Simulation summary

At the transition-state theory on rev-vdW-DF2//r²SCAN+rVV10 level, the etch step (*Si)SiF3 + HF(g) → *SiH + SiF4(g) (HF breaking the last Si-Si back bond; once the site has reacted with 2 F2; Ge in place of one of the site's Si neighbours) on silicon (100)-(2×1) with a single fluorine on each dimer atom (cell area 1.18 nm²) (remark: r2SCAN+rVV10 missed its lab check on barriers) shows a log10 of the rate of crossing the barrier in s⁻¹ (from the gas at 1 Torr, per free site, 25 °C) of -15.7, a log10 of the rate of crossing the barrier in s⁻¹ (from the gas at 1 Torr, per free site, 250 °C) of -8.1, a log10 of the rate of crossing the barrier in s⁻¹ (from the gas at 1 Torr, per free site, 600 °C) of -3.9, a log10 of the rate constant of crossing the barrier in s⁻¹ (from the adsorbed state, 25 °C) of -9.2 and a log10 of the rate constant of crossing the barrier in s⁻¹ (from the adsorbed state, 250 °C) of -0.5.